At the HSE level, MgSrSi3 in No. 119 (same cell size and shape as SrMgAl3) shows a calculated band gap of 0.00 eV.

At the HSE level, HgZnCuBTe4 in No. 82 shows a calculated band gap of 1.10 eV.